Relaxed structures from a DFT study of Al(C2H5)Cp adsorbed on Al-terminated Ni2Al3(10-11)

They can include metastable forms and reference structures, such as a clean host or a free molecule. Learned potentials proposed many of the starting structures, and made any amorphous part.

A slab (Al61C7H10Ni30), relaxed in rev-vdW-DF2 with the first 50 atoms held:
108
Lattice="11.7163 0 0 -5.5533 10.3166 0 0 0 25" pbc="T T F"
Al 5.361 1.13 6
Al 1.908 3.193 6
Al -1.546 5.256 6
Al 6.716 7.32 6
Al 3.262 9.383 6
Al 2.685 0.572 6.107
Al 8.154 1.882 6.054
Al -0.769 2.635 6.107
Al 4.7 3.946 6.054
Al 7.493 4.698 6.107
Al 1.246 6.009 6.054
Al 4.039 6.762 6.107
Al -2.208 8.072 6.054
Al 0.585 8.825 6.107
Al 6.055 10.136 6.054
Ni 9.837 0.777 7.418
Ni 6.383 2.841 7.418
Ni 2.929 4.904 7.418
Ni -0.524 6.967 7.418
Ni -3.978 9.031 7.418
Ni 7.162 0.221 7.528
Ni 3.708 2.284 7.528
Ni 0.254 4.348 7.528
Ni -3.2 6.411 7.528
Ni 5.063 8.474 7.528
Al 2.598 0.427 8.839
Al -0.856 2.49 8.839
Al 7.407 4.553 8.839
Al 3.953 6.617 8.839
Al 0.499 8.68 8.839
Al 5.391 1.179 8.892
Al 8.184 1.932 8.946
Al 1.937 3.243 8.892
Al 4.73 3.995 8.946
Al -1.517 5.306 8.892
Al 1.276 6.059 8.946
Al 6.746 7.369 8.892
Al -2.178 8.122 8.946
Al 3.292 9.433 8.892
Al 6.085 10.185 8.946
Ni 7.074 0.074 10.257
Ni 3.62 2.138 10.257
Ni 0.166 4.201 10.257
Ni -3.287 6.264 10.257
Ni 4.975 8.328 10.257
Ni 0.945 1.582 10.366
Ni 9.207 3.645 10.366
Ni 5.753 5.708 10.366
Ni 2.299 7.771 10.366
Ni -1.155 9.835 10.366
Al 8.096 1.812 11.631
Al 6.007 10.059 11.632
Al 2.615 0.462 11.701
Al 5.428 1.214 11.74
Al -0.855 2.505 11.697
Al 4.639 3.838 11.698
Al 1.191 5.933 11.654
Al 3.957 6.62 11.696
Al 6.762 7.432 11.74
Al -2.259 7.962 11.685
Al 0.51 8.676 11.7
Al 1.954 3.3 11.757
Al 7.448 4.612 11.773
Al -1.486 5.33 11.83
Al 3.309 9.475 11.777
Ni 5.664 5.52 13.15
Ni -1.247 9.677 13.15
Ni 0.826 1.412 13.172
Ni 6.397 2.91 13.21
Ni 9.085 3.456 13.213
Ni 2.216 7.583 13.214
Ni -3.888 9.132 13.233
Ni 9.903 0.857 13.267
Ni 2.998 4.995 13.283
Ni -0.495 7.075 13.31
Al 5.278 1.179 14.418
Al 7.944 1.56 14.361
Al -0.71 2.74 14.43
Al 1.952 3.172 14.437
Al 1.067 5.725 14.414
Al 6.868 7.222 14.373
Al 0.67 8.955 14.419
Al 5.917 9.8 14.385
Al 2.696 0.646 14.455
Al 4.167 6.831 14.455
Al 3.298 9.349 14.484
Al -1.626 5.263 14.582
Al -2.242 8.063 14.642
Al 4.624 3.846 14.689
Al 7.402 4.502 14.699
Al -3.175 6.386 16.363
H -1.392 8.928 16.504
C 5.238 4.26 16.61
C 6.79 4.366 16.683
C -2.172 8.241 16.899
H -3.907 9.58 17
H 7.262 3.459 17.094
C 4.789 5.606 17.063
H 3.736 5.906 17.111
H 4.813 3.458 17.248
C 7.109 5.636 17.542
C 5.807 6.364 17.551
H -1.558 7.618 17.582
C -3.203 9.07 17.68
H 5.679 7.37 17.958
H -3.809 8.436 18.346
H -2.724 9.843 18.302
H 7.452 5.424 18.574

A slab (Al61C7H10Ni30), relaxed in rev-vdW-DF2 with the first 50 atoms held:
108
Lattice="11.7163 0 0 -5.5533 10.3166 0 0 0 25" pbc="T T F"
Al 5.361 1.13 6
Al 1.908 3.193 6
Al -1.546 5.256 6
Al 6.716 7.32 6
Al 3.262 9.383 6
Al 2.685 0.572 6.107
Al 8.154 1.882 6.054
Al -0.769 2.635 6.107
Al 4.7 3.946 6.054
Al 7.493 4.698 6.107
Al 1.246 6.009 6.054
Al 4.039 6.762 6.107
Al -2.208 8.072 6.054
Al 0.585 8.825 6.107
Al 6.055 10.136 6.054
Ni 9.837 0.777 7.418
Ni 6.383 2.841 7.418
Ni 2.929 4.904 7.418
Ni -0.524 6.967 7.418
Ni -3.978 9.031 7.418
Ni 7.162 0.221 7.528
Ni 3.708 2.284 7.528
Ni 0.254 4.348 7.528
Ni -3.2 6.411 7.528
Ni 5.063 8.474 7.528
Al 2.598 0.427 8.839
Al -0.856 2.49 8.839
Al 7.407 4.553 8.839
Al 3.953 6.617 8.839
Al 0.499 8.68 8.839
Al 5.391 1.179 8.892
Al 8.184 1.932 8.946
Al 1.937 3.243 8.892
Al 4.73 3.995 8.946
Al -1.517 5.306 8.892
Al 1.276 6.059 8.946
Al 6.746 7.369 8.892
Al -2.178 8.122 8.946
Al 3.292 9.433 8.892
Al 6.085 10.185 8.946
Ni 7.074 0.074 10.257
Ni 3.62 2.138 10.257
Ni 0.166 4.201 10.257
Ni -3.287 6.264 10.257
Ni 4.975 8.328 10.257
Ni 0.945 1.582 10.366
Ni 9.207 3.645 10.366
Ni 5.753 5.708 10.366
Ni 2.299 7.771 10.366
Ni -1.155 9.835 10.366
Al 8.097 1.798 11.624
Al 4.653 3.881 11.631
Al 1.191 5.938 11.64
Al 6.021 10.046 11.634
Al 2.602 0.436 11.693
Al 5.404 1.234 11.734
Al -0.851 2.507 11.697
Al -1.472 5.345 11.736
Al 3.963 6.637 11.728
Al -2.271 7.968 11.695
Al 1.96 3.283 11.777
Al 7.439 4.616 11.759
Al 6.758 7.407 11.82
Al 0.538 8.727 11.754
Al 3.332 9.469 11.754
Ni -1.235 9.678 13.149
Ni 9.908 0.847 13.239
Ni 0.818 1.413 13.187
Ni 6.417 2.908 13.21
Ni 9.062 3.44 13.181
Ni 5.668 5.501 13.248
Ni -0.495 7.067 13.185
Ni 2.183 7.574 13.234
Ni 2.943 4.999 13.285
Ni -3.901 9.117 13.266
Al 2.744 0.689 14.411
Al 5.396 1.076 14.407
Al 7.991 1.567 14.374
Al -0.766 2.749 14.432
Al 4.476 3.6 14.358
Al -1.678 5.318 14.378
Al 0.995 5.755 14.441
Al 3.245 9.361 14.437
Al 5.905 9.837 14.399
Al 1.832 3.205 14.486
Al 4.105 6.822 14.475
Al 6.781 7.286 14.579
Al 7.414 4.503 14.679
Al -2.195 8.09 14.672
Al 0.565 8.754 14.668
Al -3.282 6.234 16.319
C -0.094 8.365 16.595
C -1.645 8.223 16.678
H 6.242 3.906 16.75
C 7.292 4.257 16.814
H 8.07 2.208 16.855
C 0.389 7.052 17.113
H -2.142 9.13 17.06
H 1.45 6.78 17.163
H 0.296 9.202 17.209
H 9.259 3.432 17.339
C 8.191 3.164 17.399
H 7.174 5.065 17.576
C -0.607 6.292 17.633
C -1.931 6.977 17.58
H -0.456 5.311 18.091
H 7.956 2.947 18.454
H -2.315 7.206 18.592

A slab (Al61C7H10Ni30), relaxed in rev-vdW-DF2 with the first 50 atoms held:
108
Lattice="11.7163 0 0 -5.5533 10.3166 0 0 0 25" pbc="T T F"
Al 5.361 1.13 6
Al 1.908 3.193 6
Al -1.546 5.256 6
Al 6.716 7.32 6
Al 3.262 9.383 6
Al 2.685 0.572 6.107
Al 8.154 1.882 6.054
Al -0.769 2.635 6.107
Al 4.7 3.946 6.054
Al 7.493 4.698 6.107
Al 1.246 6.009 6.054
Al 4.039 6.762 6.107
Al -2.208 8.072 6.054
Al 0.585 8.825 6.107
Al 6.055 10.136 6.054
Ni 9.837 0.777 7.418
Ni 6.383 2.841 7.418
Ni 2.929 4.904 7.418
Ni -0.524 6.967 7.418
Ni -3.978 9.031 7.418
Ni 7.162 0.221 7.528
Ni 3.708 2.284 7.528
Ni 0.254 4.348 7.528
Ni -3.2 6.411 7.528
Ni 5.063 8.474 7.528
Al 2.598 0.427 8.839
Al -0.856 2.49 8.839
Al 7.407 4.553 8.839
Al 3.953 6.617 8.839
Al 0.499 8.68 8.839
Al 5.391 1.179 8.892
Al 8.184 1.932 8.946
Al 1.937 3.243 8.892
Al 4.73 3.995 8.946
Al -1.517 5.306 8.892
Al 1.276 6.059 8.946
Al 6.746 7.369 8.892
Al -2.178 8.122 8.946
Al 3.292 9.433 8.892
Al 6.085 10.185 8.946
Ni 7.074 0.074 10.257
Ni 3.62 2.138 10.257
Ni 0.166 4.201 10.257
Ni -3.287 6.264 10.257
Ni 4.975 8.328 10.257
Ni 0.945 1.582 10.366
Ni 9.207 3.645 10.366
Ni 5.753 5.708 10.366
Ni 2.299 7.771 10.366
Ni -1.155 9.835 10.366
Al 8.113 1.796 11.626
Al 4.631 3.859 11.626
Al 6.008 10.058 11.63
Al 2.604 0.437 11.687
Al 5.407 1.224 11.745
Al 7.423 4.568 11.687
Al 1.164 5.922 11.711
Al 3.953 6.627 11.678
Al 6.771 7.423 11.731
Al -2.238 7.96 11.677
Al 3.329 9.47 11.741
Al -0.821 2.556 11.765
Al 1.959 3.277 11.811
Al -1.495 5.341 11.83
Al 0.512 8.708 11.77
Ni 5.66 5.531 13.108
Ni 2.229 7.635 13.141
Ni 9.884 0.83 13.218
Ni 0.812 1.421 13.194
Ni 6.414 2.922 13.218
Ni 9.1 3.447 13.192
Ni 2.981 4.996 13.225
Ni -3.922 9.095 13.222
Ni -1.269 9.665 13.162
Ni -0.489 7.057 13.37
Al 2.683 0.622 14.405
Al 5.275 1.161 14.425
Al 7.946 1.568 14.373
Al 4.564 3.761 14.406
Al 7.487 4.701 14.429
Al 4.122 6.813 14.412
Al 6.783 7.241 14.396
Al 3.287 9.354 14.438
Al 5.923 9.838 14.396
Al -0.879 2.474 14.643
Al 1.957 3.163 14.576
Al -1.639 5.284 14.579
Al 1.304 5.98 14.614
Al -2.357 7.981 14.6
Al 0.657 8.943 14.611
C 1.084 3.733 16.332
C -0.425 3.355 16.395
Al -0.487 7.499 16.378
C -1.17 4.712 16.498
C 1.14 5.275 16.509
H -3.029 9.118 16.475
C -2.356 8.361 16.927
H -2.13 4.621 17.035
H 1.639 3.209 17.133
H 2.032 5.609 17.068
C -0.188 5.694 17.158
H 7.863 6.793 17.214
H -0.626 2.713 17.274
H -1.716 9.021 17.556
C -3.18 7.423 17.818
H -0.173 5.588 18.263
H -2.537 6.744 18.398
H -3.8 7.989 18.531

A slab (Al61C7H10Ni30), relaxed in rev-vdW-DF2 with the first 50 atoms held:
108
Lattice="11.7163 0 0 -5.5533 10.3166 0 0 0 25" pbc="T T F"
Al 5.361 1.13 6
Al 1.908 3.193 6
Al -1.546 5.256 6
Al 6.716 7.32 6
Al 3.262 9.383 6
Al 2.685 0.572 6.107
Al 8.154 1.882 6.054
Al -0.769 2.635 6.107
Al 4.7 3.946 6.054
Al 7.493 4.698 6.107
Al 1.246 6.009 6.054
Al 4.039 6.762 6.107
Al -2.208 8.072 6.054
Al 0.585 8.825 6.107
Al 6.055 10.136 6.054
Ni 9.837 0.777 7.418
Ni 6.383 2.841 7.418
Ni 2.929 4.904 7.418
Ni -0.524 6.967 7.418
Ni -3.978 9.031 7.418
Ni 7.162 0.221 7.528
Ni 3.708 2.284 7.528
Ni 0.254 4.348 7.528
Ni -3.2 6.411 7.528
Ni 5.063 8.474 7.528
Al 2.598 0.427 8.839
Al -0.856 2.49 8.839
Al 7.407 4.553 8.839
Al 3.953 6.617 8.839
Al 0.499 8.68 8.839
Al 5.391 1.179 8.892
Al 8.184 1.932 8.946
Al 1.937 3.243 8.892
Al 4.73 3.995 8.946
Al -1.517 5.306 8.892
Al 1.276 6.059 8.946
Al 6.746 7.369 8.892
Al -2.178 8.122 8.946
Al 3.292 9.433 8.892
Al 6.085 10.185 8.946
Ni 7.074 0.074 10.257
Ni 3.62 2.138 10.257
Ni 0.166 4.201 10.257
Ni -3.287 6.264 10.257
Ni 4.975 8.328 10.257
Ni 0.945 1.582 10.366
Ni 9.207 3.645 10.366
Ni 5.753 5.708 10.366
Ni 2.299 7.771 10.366
Ni -1.155 9.835 10.366
Al 4.659 3.862 11.636
Al 6.001 10.06 11.636
Al 2.595 0.426 11.685
Al 8.099 1.789 11.653
Al -0.837 2.516 11.716
Al 7.421 4.582 11.716
Al -1.491 5.349 11.736
Al 1.176 5.905 11.702
Al 3.954 6.613 11.685
Al -2.266 7.961 11.703
Al 0.506 8.693 11.708
Al 5.408 1.213 11.811
Al 1.979 3.282 11.763
Al 6.76 7.425 11.763
Al 3.313 9.463 11.811
Ni 2.205 7.609 13.138
Ni -1.252 9.675 13.138
Ni 9.896 0.856 13.246
Ni 0.833 1.408 13.186
Ni 6.425 2.93 13.246
Ni 9.108 3.479 13.169
Ni 5.654 5.527 13.186
Ni -0.493 7.019 13.209
Ni 2.959 5.024 13.296
Ni -3.887 9.113 13.296
Al 2.751 0.715 14.407
Al 1.781 3.283 14.443
Al 4.497 3.647 14.392
Al -1.537 5.271 14.445
Al 4.134 6.888 14.407
Al 6.855 7.251 14.443
Al 5.888 9.815 14.392
Al 8.047 1.702 14.455
Al -0.774 2.667 14.488
Al 7.524 4.709 14.488
Al 0.519 8.714 14.518
Al 5.377 1.093 14.567
Al 3.223 9.379 14.566
Al 1.178 5.982 14.683
Al -2.199 7.999 14.683
Al 1.412 10.208 16.381
C 0.775 6.716 16.599
C -1.361 7.992 16.599
C 0.194 8.169 16.581
C -0.364 5.902 17.084
C -1.538 6.603 17.084
H 1.695 6.625 17.199
H -1.878 8.759 17.199
H -0.268 4.856 17.381
H -2.504 6.191 17.381
H 0.473 8.636 17.551
H 9.091 1.726 17.781
H 7.568 2.632 17.784
C 7.329 0.497 18.24
C 8.114 1.816 18.286
H 6.367 0.605 18.769
H 2.333 10.018 18.765
H 8.312 2.144 19.319
